Within HSEsol, the (101̄0) surface plane of InN (9.3 Å thick film) is found to have a theoretical electronic band gap of 0.98 eV. In the lab, bulk InN (P63mc) shows a band gap of 0.7 eV (approximate).
Within DFT-PBE, the (100) surface of NaCuO2 in C2/m (8.6 Å film) is found to have an average nearest-neighbor distance of 1.980 Å, a z_max − z_min of the slab's atomic positions of 6.327 Å and a minimum interatomic distance of 1.852 Å.
Within DFT-r2SCAN, SrPbTi₂O₆ in Fm3̄m is found to have a formation energy from the elements of -3.03 eV/atom.
SnGe₃Se₄ in Pm3̄m was studied in r2SCAN+rVV10 (remark: doubtful: the cell and its end members may not have kept one structure), where its formation energy referenced to the Fm3̄m phases of SnSe and GeSe equals 26.64 meV per atom.
Within DFT-PBEsol, TiSiN₂O in Cc is found to have a volume per atom of 14.1 A^3/atom.
YSc₂In₂N₅ in C2/m was studied in DFT-r2SCAN, where its volume per atom equals 12.5 A^3/atom.
The (101̄0) surface plane of Zr₃Ru₃VSi₂ in P6̄2m (22.9 Å thick film) was studied in DFT-PBE, where its density of states within about 0.2 eV of the Fermi energy equals 0.762 states/eV per atom.
Cs₂LiSbI₆ in Amm2 was studied in PET-OMat-S (machine-learned potential), where its formation energy from the elements equals -1.10 eV/atom.
A 2D form of Hf₄S₃TeSe₄ was studied in DFT-PBE, where its E_vac − E_VBM equals 5.12 eV.
Within DFT-PBEsol, Nb substituting for W (Nb_{W}) (site 2 of 3) in W₃MoO₁₂ in P4 (on 1 of 6 sublattice sites) is found to have an a of 5.341 Å, a lattice parameter c of 7.889 Å and an average distance from the dopant site to its 5 nearest neighbors of 1.922 Å.
The (100) surface plane of ferroelectric orthorhombic HfO₂ (10.4 Å thick film) was studied in HSEsol, where its electron affinity equals 2.72 eV. In experiments on HfO2 (phase not stated), the electron affinity is 2.7 eV.
Within HSE06@PBE, H₃OF in Pnma is found to have a theoretical minimum vertical band gap of 9.044 eV.
Bi2Sb2S3Te3 in Cm was studied in PBE0@PBE, where its theoretical electronic band gap equals 1.33 eV.
Within DFT-PBEsol, the (110) surface plane of zinc-blende SnC (H-passivated thin film, t = 8.9 Å) is found to have an E_vac − E_VBM of 4.50 eV.
Within DFT (LDA), the (100) surface of LiMnPO4 in I-4 (12.1 Å film) is found to have a largest local magnetic moment (spin contribution) of 4.560 μB.
A neutral Cu antisite on the Co site (Cu_{Co}) in Li₄CuCoO₄ in P2/m (40 atoms per supercell) was studied in DFT-PBE, where its average nearest-neighbor outward relaxation at the defect site equals 0.100 Å and its max. displacement of host atoms equals 0.100 Å.